{"formula": "a-InGaZnO4 (cooling rate 3 K/ps)", "case": "Ga atom (bonded to 5 O at 1.84 to 2.18 Å), non-defective cell, melt-quench realization 3", "xc": "LAK on r²SCAN geometries", "remark": "such values missed their lab check; a learned potential made the glass", "quadrupole coupling C_Q of ⁷¹Ga [MHz]": 12.2}